Formula, Symmetry, System, Method, Substitution energy [eV]
fluorite-type CoSi2, Fm-3m, "Ti substituting for Si, 1 in 16", DFT-r2SCAN, -0.12